bromine transfer from adsorbed Al(N(CH$_3$)$_2$)Br to the Al-terminated Al$_3$Ta(110) surface leaving adsorbed Al(N(CH$_3$)$_2$) by harmonic transition-state theory on RPBE//rev-vdW-DF2 -> log10 of the forward rate constant in s⁻¹ at 200 °C 5.7, log10 of the forward rate constant in s⁻¹ at 300 °C 6.8, log10 of the forward rate constant in s⁻¹ at 400 °C 7.7, 300 °C reverse rate constant per site at unit coverages, log10(k/s⁻¹) 12.6